formula; space group; method; remark; highest-frequency Γ mode without LO–TO splitting [cm^-1]
Ag₂NiO₂; R3̄m; PBEsol; without LO-TO splitting; 489
RuPt; P4/mmm; LDA; without LO-TO splitting; 214